Calculated properties

crystal	symmetry	system	method	remark	result
AlGaSb2	Cm	-	r2SCAN	-	hole effective mass (harmonic mean over directions) 0.152 m₀
Sb2Se3	Pnma, no. 62	atomically thin sheet, 2-layer	PBE+D3(BJ)	-	hole effective mass (harmonic mean over directions) 0.794 m₀
Mg2CdZn3S3Se3	P31m, no. 157	-	r2SCAN+rVV10	-	hole effective mass (harmonic mean over directions) 0.518 m₀; VRH shear modulus G 22.48 GPa; Hill-averaged Young's modulus 60.21 GPa; maximum phonon frequency at Γ (simulation cell) 356.6 cm^-1; energy of mixing ΔE_mix (reference states: MgZnSSe and CdZnSSe, both in space group P3m1) -1.182 meV per atom
Hf2Ti2N4BrCl3	Pm	-	optB88-vdW	doubtful	hole effective mass (harmonic mean over directions) 0.511 m₀
Sc4AlInN6	C2/m, no. 12	-	LDA	-	hole effective mass (harmonic mean over directions) 0.487 m₀
TiSiO4	Cmmm, no. 65	-	PBEsol	-	hole effective mass (harmonic mean over directions) 1.766 m₀; VRH shear modulus G 149.7 GPa; Hill-averaged Young's modulus 375.9 GPa; νH 0.256; vL (polycrystal) 10.36 km s⁻¹
alpha-MgCl2	R-3m	sheet, 2 layers	PBEsol+D3	-	hole effective mass (harmonic mean over directions) 6.992 m₀
ordered AlTe0.5Se0.375S0.125	-	atomically thin sheet	PBEsol	-	hole effective mass (harmonic mean over directions) 0.216 m₀
Mg6CdHgZn4O12	P1	-	LDA	doubtful: the cell isn't fully relaxed	hole effective mass (harmonic mean over directions) 0.921 m₀; energy of mixing ΔE_mix (reference states: Mg3CdZn2O6 and Mg3HgZn2O6, both in space group P1) -0.241 meV per atom
Ga2AlInS6	R3	-	r2SCAN	-	hole effective mass (harmonic mean over directions) 0.624 m₀
ordered Cs2Sb1.5AsP0.5	Cm, no. 8	-	PBE	-	hole effective mass (harmonic mean over directions) 0.529 m₀; energy of mixing ΔE_mix (reference states: Cs4Sb3P3 and Cs4Sb3As3, both in space group Cm) 1.518 meV per atom
Zn2CdSSe2	P1, no. 1	-	PBE	-	hole effective mass (harmonic mean over directions) 0.283 m₀
Hf4TiSnSi2O16	P-4m2	-	PBE	-	hole effective mass (harmonic mean over directions) 3.900 m₀; energy of mixing ΔE_mix (reference states: Hf2SnSiO8 and Hf2TiSiO8, both in space group I-4m2) 2.700 meV per atom
Bi3SbS2Se4	Cm	-	optB88-vdW	doubtful: the gap is so narrow that the bands may be inverted	hole effective mass (harmonic mean over directions) 0.173 m₀
ordered Sb2Se1.5Te1.5	-	atomically thin sheet	LDA	-	hole effective mass (harmonic mean over directions) 0.794 m₀
SnPtS4	-	atomically thin sheet	LDA	-	hole effective mass (harmonic mean over directions) 0.440 m₀
InAl2P2As	P3m1	-	PBEsol+D3	-	hole effective mass (harmonic mean over directions) 0.247 m₀
ordered In0.25Al0.75P	Cm, no. 8	-	PBEsol	-	hole effective mass (harmonic mean over directions) 0.376 m₀
InBr3	C2/m, no. 12	atomically thin sheet, 1 monolayer	LDA	doubtful	hole effective mass (harmonic mean over directions) 0.969 m₀
ordered In0.75Ga0.25Se0.625S0.375	-	atomically thin sheet	PBE	-	hole effective mass (harmonic mean over directions) 4.279 m₀; mixing enthalpy ΔH_mix with respect to In8Se5S3 and Ga8Se5S3 in the same 2D structure 11.62 meV per atom
K4AgAuSb2	C2/m, no. 12	-	PBEsol+D3	-	hole effective mass (harmonic mean over directions) 1.127 m₀
ScInSiGeO7	P1, no. 1	-	PBE	doubtful	hole effective mass (harmonic mean over directions) 2.113 m₀
CsPbI2Br perovskite	P4/mmm	-	GLLB-SC	-	hole effective mass (harmonic mean over directions) 0.179 m₀
Na2MgSeS	I212121	-	LDA	doubtful	hole effective mass (harmonic mean over directions) 3.517 m₀